At the r2SCAN+rVV10 level, polar orthorhombic (Pca21) Hf0.5Zr0.5O2 with Gd on 6.25% of the cation sites and compensating vacancies on 1.56% of the O sites ((111) film at -2% biaxial strain, one quasi-random Hf15Zr15Gd2O63 cell) shows a mean Born effective charge of Gd of 4.05 e, a mean Born effective charge of Hf of 5.22 e, a mean Born effective charge of Zr of 5.30 e and a mean Born effective charge of O of -2.63 e.